| Crystal | Case | Theory | Eckart κ(T) for the highest transition state at T = 100 °C | Eckart κ(T) for the highest transition state at T = 200 °C | Eckart κ(T) for the highest transition state at T = 300 °C | Eckart κ(T) for the highest transition state at T = 400 °C |
|---|---|---|---|---|---|---|
| gas-phase oxidative addition Ru(acac)2(CO) + HI → RuH(acac)2I(CO) | acac: acetylacetonate | ωB97M-V//ωB97X-D3(BJ) | 1 | 1 | 1 | 1 |
| gas-phase proton-transfer reaction WOCl$_{2}$I$_{2}$ + HI → WOClI$_{3}$ + HCl | - | ωB97M-V//ωB97X-D3(BJ) | 1.1 | 1.1 | 1 | 1 |
| the gas-phase ligand exchange IrCl(CO)3 + SiH3N(CH3)2 → Ir(N(CH3)2)(CO)3 + SiH3Cl | - | ωB97M-V//ωB97X-D3(BJ) | 1 | 1 | 1 | 1 |
| gas-phase proton-transfer reaction Si(OCH$_{3}$)$_{4}$ + CH$_{3}$CH$_{2}$OH → Si(OCH$_{2}$CH$_{3}$)(OCH$_{3}$)$_{3}$ + CH$_{3}$OH | - | ωB97M-V//ωB97X-D3(BJ) | 1.6 | 1.3 | 1.2 | 1.2 |
| gas-phase protolysis MoHCp(CO)3 + N2H4 → Mo(NH2NH)Cp(CO)3 + H2 | - | ωB97M-V//ωB97X-D3(BJ) | 1.6 | 1.3 | 1.2 | 1.1 |
| Sn(C$_{2}$H$_{5}$)(CH$_{3}$)$_{3}$ + Zn(C$_{2}$H$_{5}$)$_{2}$ → Sn(C$_{2}$H$_{5}$)$_{2}$(CH$_{3}$)$_{2}$ + Zn(C$_{2}$H$_{5}$)(CH$_{3}$) (gas-phase ligand exchange) | - | ωB97M-V//ωB97X-D3(BJ) | 1 | 1 | 1 | 1 |
| formation of SiHClFSiF$_{3}$ from SiF$_{4}$ and SiHCl via gas-phase insertion | - | ωB97M-V//ωB97X-D3(BJ) | 1 | 1 | 1 | 1 |
| the gas-phase ligand exchange Sn(CH3)4 + SiH3N(CH3)2 → Sn(N(CH3)2)(CH3)3 + SiH3CH3 | - | ωB97M-V//ωB97X-D3(BJ) | 1 | 1 | 1 | 1 |
| gas-phase abstraction from RhH(CO)$_{4}$ by CF$_{3}$ to form Rh(CO)$_{4}$ and CHF$_{3}$ | - | ωB97M-V//ωB97X-D3(BJ) | 1 | 1 | 1 | 1 |
| WBr5 + BCl3 → WBr4Cl + BBrCl2 (gas-phase ligand exchange) | - | ωB97M-V//ωB97X-D3(BJ) | 1 | 1 | 1 | 1 |
| gas-phase proton-transfer reaction SiHCl(CH$_{3}$)$_{2}$ + HCl → SiHCl$_{2}$CH$_{3}$ + CH$_{4}$ | - | ωB97M-V//ωB97X-D3(BJ) | 1.2 | 1.1 | 1.1 | 1 |
| the gas-phase abstraction Ru(CH2CHCHCH2)(PhEt) + Br → Ru(cyclo[C(CHCH3)CHCHCHCHCH])(CH2CHCHCH2) + HBr | PhEt: ethylbenzene | ωB97M-V//ωB97X-D3(BJ) | 1 | 1 | 1 | 1 |